DFT results

Compound & System & Functional & Remark & log10 of the net turnover frequency in s⁻¹ at 150 °C, neglecting competing reactions & log10 of the net turnover frequency in s⁻¹ at 250 °C, neglecting competing reactions & log10 of the net turnover frequency in s⁻¹ at 350 °C, neglecting competing reactions \\
\hline
amorphous SiO$_{2}$ with 4.1 OH/nm² & reaction Mo(CO)6 → Mo(CO)5* + CO at a full inhibitor layer of (dimethylamino)trimethylsilane (bound by SiMe3(NMe2) + H* → SiC3H9* + C2H7N; 2.8 per nm²), less one molecule per cell,, 1.45 nm² supercell, gas pressure 10 Pa & transition-state theory on HSE06-D3(BJ)//r2SCAN+rVV10 & not checked against measurements; one patch of a glass that a learned potential made; the slab has a lower form; with estimated vibrations & -9.4 & -7.6 & -6.3 \\
bare TiN(100) slab & reaction HfCl4 → HfCl3* + Cl* at a full inhibitor layer of butylphosphonic acid (bound by BuPO3H2 → PC4H10O3* + ½ H2; 5.6 per nm²), 1.78 nm² supercell, gas pressure 10 Pa & transition-state theory on rev-vdW-DF2//r2SCAN+rVV10 & not checked against measurements; from a constrained structure, not a true saddle; its electronic state is in doubt; the final products' energy is unknown; with estimated vibrations & -92.0 & -74.6 & -62.8 \\